Calculated properties

Q: What does DFT (PBEsol) give for the (001) surface of zabuyelite (Li2CO3) (space group C2/c) (8.4 Å film)?
A: The γ_surf is 0.20 J m-2.